{"compound": "Nb on Ru's site in amorphous Ru72B28", "system": "mean over sites", "method": "r2SCAN meta-GGA", "remark": "a learned potential made the glass", "Bader effective charge of Nb, positive for electron loss [e]": 1.38, "volume of the Bader basin of Nb [Å3]": 11.6, "magnetic moment of Nb [Bohr magnetons]": 0, "distance between Nb and the closest atom [Å]": 2.38}
{"compound": "one Nb atom on free-standing monolayer 1H-MoS2 with Nb in place of one Mo", "system": "where it lands", "method": "r2SCAN+rVV10", "Bader effective charge of Nb, positive for electron loss [e]": 1.11, "Hirshfeld moment on Nb [Bohr magnetons]": 2.68, "total magnetic moment [Bohr magnetons]": 4, "minimum Nb–S distance [Å]": 2.41, "nearest-neighbor Nb-Nb distance [Å]": 3.05}
{"compound": "Rh", "space_group": "Fm-3m, cubic", "system": "cleavage fracture on a (111) plane decorated with Nb_Rh substitutional defects, 4.0 Nb per nm² or 1 per 4 primitive cells of the plane, neutral cell, cut between atomic planes 2.19 Å apart, with Nb on the relaxed surface after cleaving", "method": "r2SCAN meta-GGA", "remark": "r2SCAN probably overstates the clean faces' magnetism", "QTAIM atomic charge q(Nb) [e]": 1.35, "minimum Nb-Rh distance [Å]": 2.646, "vertical position of Nb with respect to the outermost host atom (positive outward) [Å]": -0.01}
{"compound": "1T-PtSe2 monolayer, free-standing, with adjacent upper-face and lower-face Se vacancies at minimum separation and one Nb atom", "system": "where it lands", "method": "r2SCAN+rVV10", "Bader effective charge of Nb, positive for electron loss [e]": 1.66, "Hirshfeld moment on Nb [Bohr magnetons]": 0.03, "total magnetic moment [Bohr magnetons]": 1, "minimum Nb–Pt distance [Å]": 2.40, "minimum Nb–Se distance [Å]": 2.49}